D019 GaMn3 (P6_3/mmc, No. 194), cell parameters taken from Mn3Sn by PBE → theoretical Eg 0.00 eV; vs lab value: unstrained GaMn3 (tetragonal DO22, I4/mmm): band gap 0 eV (a metal, no gap)